Computed values

Compound, Space group, System, Functional, Work function [eV]
La2Ni5P5(001) surface, "I4/mmm, tetragonal", NM calculation, DFT (r2SCAN), 5.2
KPtGa2(001) surface, "P2_1/c, monoclinic", -, r2SCAN+rVV10, 3.1
Li2PtGa(210) surface, "F-43m, cubic", -, DFT (r2SCAN), 3.5
C15 HfCo2(331) surface, "Fd-3m, cubic", -, DFT (r2SCAN), 3.9
Ti3N2Cl2(0001) surface, "R-3m, rhombohedral", -, DFT (r2SCAN), 4.2
PtAg2(021) surface, "Cmcm, orthorhombic", -, r2SCAN+rVV10, 4.5
HfZr2S(111) surface, "P4_2/n, tetragonal", -, DFT (r2SCAN), 3.4
Zr3NbO(110) surface, "Pm-3m, cubic", -, DFT (r2SCAN), 3.1